DFT results

formula & case & functional & remark & result \\
\hline
bare monoclinic-phase HfO2 (001) substrate & O atom (bonded to H and C, and to Hf of the surface; donating an H bond to O) of intact adsorbed iPrOH, 0.95 nm⁻² coverage & PBEsol ΔSCF on r2SCAN+rVV10 geometries & not checked against measurements; the surface is metastable, as it has a lower form; at best metastable, as a reacted form is lower; a bond of the surface opens & O 1s BE shift vs. O bound to H and C in IPA vapor 0.30 eV \\
amorphous InGaZnO4 quenched at 3 K/ps & Ga atom (bonded to 4 O; 3.35 Å from the defect) at an O vacancy with one H 2.1 Å away (charge -1; as H on metal; the missing O was bonded to 2 In, 1 Ga and 1 Zn; the metals nearest to the vacant site are In at 1.3 Å, In at 2.1 Å, Ga at 2.3 Å, Zn at 2.7 Å and Ga at 3.4 Å) & HSE06 on r2SCAN geometries & such values missed their lab check; a learned potential made the glass; metals trap two of the electrons, and in HSE06 such forms are almost never as stable as charge +1 & NQCC C_Q for Ga-71 -22.2 MHz \\
substitutional N on an O site near the amorphous Al2O3/amorphous InGa3Zn2O8 interface & z = 0.7 Å into a-Al2O3 (z = 0 at interface 1), bonding neighbors: 3 Al & HISS & one site in one model; a metastable level in HSE06; includes a wider rearrangement of the stack; not converged with the cell's size; an unsure charge correction; its depth differs with its charge; the same calculation in HSE06 missed its lab check & Et − Ev (+4/+3), a-InGa3Zn2O8 3.16 eV \\
hydrolysis of the Al–N bond in the AlN cluster model AlCl2(H2O)-NHAl(OH)2(H2O) by H2O in aqueous solution & hydrolysis pathway, in pure water, 3 extra water molecules treated explicitly & B3LYP-D4/C-PCM & this method missed its lab check; the metal has fewer neighbors than in many solids, so may react far more easily than its film; the metal may hold too few waters; ωB97M-V's barriers on metals are below measured ones; forms with a further bridge, which can be much lower, were left out & ΔG at 25 °C from the lower to the upper of the two points defining the ωB97M-V barrier 57.0 kJ/mol \\